Computed values

Q: What does SevenNet-l3i5 (machine-learned potential) give for Al5 Sb3 Se3 (Pmm2) (remark: without LO-TO splitting)?
A: The top zone-centre optical mode is 394 cm⁻¹.

Q: What does GGA-PBEsol give for intermetallic Ru5Ir (P4/mmm)?
A: The cell volume per atom is 13.5 Å3/atom.